- triclinic MnMgSiO$_5$ [P$\bar{1}$]: r²SCAN+U conduction-band effective mass 9.20 m_0
- monoclinic CHN$_5$O$_3$ [Cc]: r²SCAN+rVV10 conduction-band effective mass 14.00 m_0